Calculated properties

formula, space group, system, method, remark, isotropic hyperfine constant a_iso of ¹³⁹La [MHz], anisotropic HF constant b of ¹³⁹La (defined by A∥ = a + 2b) [MHz]
hexagonal lanthanum(III) oxide, -, "Cu_La, charge +2, spin 1, about C1 symmetry, nucleus: La with 7 O at 2.33 to 2.78 Å, 2.78 Å from the atom with the most spin, mean of 2 alike", DD-PBE0 on HSE06 geometries, "a lower, rearranged state exists; the isotropic part lacks core polarization", -6.17, -0.57
monoclinic HfO2, P21/c, "C on O's site next to La on Hf's site, charge +2, spin 1/2, on the O site with 3 Hf at a mean 2.08 Å, about C1 symmetry, nucleus: La with 7 O at 2.23 to 2.90 Å, part of the defect, 3.22 Å from the atom with the most spin", DD-PBE0 on HSE06 geometries, the isotropic part lacks core polarization, 12.0, 4.66
HfZrO4, Pc, "La on Hf's site next to Ti on Hf's site, polar orthorhombic phase, Hf and Zr in alternate (001) planes, charge 0, spin 1/2, about C1 symmetry, nucleus: La with 8 O at 2.21 to 3.00 Å, part of the defect, 4.7 Å from the atom with the most spin", r²SCAN on HSE06 geometries, "hardly checked against measurements for such a metal; a lower, rearranged state exists; the isotropic part lacks core polarization", 29.2, 12.3